{"formula": "Ba2LaRuO6", "sg": "P-1", "xc": "r2SCAN+SOC", "remark": "not the ground state", "calculated bandgap energy [eV]": 1.0}
{"formula": "Pb2Ge3C", "sg": "Cm", "xc": "HSE12s", "DOS within ~0.2 eV of EF [states/eV per atom]": 0.080}
{"formula": "In3Ga2AlSb6", "sg": "C222", "xc": "PBEsol", "formation energy from the elements [eV per atom]": -0.1}
{"formula": "AlB3P2As2", "sg": "P3m1", "xc": "HSE06", "wavenumber of the lowest-lying optical phonon at the Brillouin zone centre (negative if imaginary) [cm⁻¹]": 72.29}
{"formula": "TiTa2VC3", "sg": "R3m", "xc": "PBEsol", "DOS within ~0.2 eV of EF [states/eV per atom]": 0.617}
{"formula": "LaAgZn2", "sg": "F-43m", "xc": "MACE-MPA-0 (machine-learned potential)", "average volume per atom [Å^3/atom]": 22}
{"formula": "Hf2ZrN", "sg": "Cmmm", "xc": "PBEsol", "DOS within ~0.2 eV of EF [states/eV per atom]": 0.445, "⟨vF⟩ [10⁵ m/s]": 3.926, "Hill-averaged shear modulus GH [GPa]": 72.38, "Young's modulus (Voigt–Reuss–Hill average) [GPa]": 186.2, "ħω_p (directional average) [eV]": 3.673, "directionally averaged resistivity–mean free path product [10⁻¹⁶ Ω m²]": 18.27}
{"formula": "Na2MgCl4", "sg": "Cmmm", "xc": "r2SCAN", "relative permittivity εr (electronic contribution, averaged over directions)": 2.390, "directionally averaged long-wavelength refractive index": 1.546, "measured": "Na2MgCl4 (Pbam): refractive index = 1.579 (at 589 nm, least principal value)"}